First-principles data

(110) cubic NbRhSb surface in F-43m, thickness t = 10.9 Å by HSE06 hybrid DFT => theoretical bandgap 0.0 eV
BaAgSn in P213, (001) surface, 14.5 Å film by r2SCAN meta-GGA => electronic density of states near the Fermi level (within about 0.2 eV) 0.557 states/eV per atom
monoclinic O6Pt2Sn in C2/m, 2D form, 1L by DFT (PBEsol) => hole conductivity effective mass (directional harmonic mean) 1.469 m_0
Na2CdSiSe4 in I-42m, (001) surface, 9.9 Å film by vdW-DF3-opt2 => E_vac − E_VBM 5.7 eV
orthorhombic Al2BiLaO6 in Imm2, P substitutional on O (P_O) (site 2 of 3), P doping level: 4.17% by DD-RSH-CAM (remark: doubtful) => theoretical width of the largest electronic gap close to E_F 1.557 eV, theoretical energy gap between occupied and unoccupied states 1.557 eV
GaAl4P4As in Cm, (010) surface, 3.9 Å film by HSE06 hybrid DFT => E_vac − E_VBM 6.4 eV
CaMgAuAl in C2/m, (100) surface, 10.3 Å film by DFT (PBEsol) (remark: doubtful) => electronic density of states near the Fermi level (within about 0.2 eV) 0.425 states/eV per atom
tetragonal Ba2Rh in P4_2/mnm by r2SCAN meta-GGA => cell length a 7.248 Å, c-axis lattice parameter 4.665 Å, density ρ 5.116 g/cm3, average nearest-neighbor distance 3.081 Å, shortest interatomic contact 3.081 Å
(10-10) hexagonal CuMg3Y2 surface in P6_3/mmc, thickness t = 5.1 Å by HSE06 hybrid DFT (remark: doubtful: it includes the strain energy of another functional's geometry) => γ_surf 0.9 J m⁻²
tetragonal Bi2InSr in P4/mmm, neutral In interstitial (In_i), vs. pure elements, 32 atoms/cell by GAM (remark: doubtful: it includes the strain energy of another functional's geometry) => defect formation enthalpy ΔH_f 2.5 eV
W2Cr2CN3 in P-6m2, Si substituting for C, 1 in 4 by r2SCAN meta-GGA => electronic density of states near the Fermi level (within about 0.4 eV) 0.532 states/eV per atom
triclinic AsS4Y in P-1 by r²SCAN+D3(BJ) => cell volume per atom 24 Å3/atom
LuTeH in P-6m2, (11-20) surface, 3.9 Å film by HISS => theoretical minimum direct energy gap 1.891 eV
HfAuAl in P-6m2, neutral Au vacancy, 36-atom cell by WC (remark: doubtful) => electronic density of states near the Fermi level (within about 0.4 eV) 0.547 states/eV per atom
cubic MoTi in Pm-3m by HSE06 hybrid DFT (remark: doubtful: it includes the strain energy of another functional's geometry) => mixing enthalpy (reference states: Mo and Ti, both in space group Im-3m) -48.00 meV per atom
tetragonal As2In4PSb in P-4m2, C substitutional on P (C_P), on 1 of 4 sublattice sites by DFT (PBEsol) => substitution energy 3.2 eV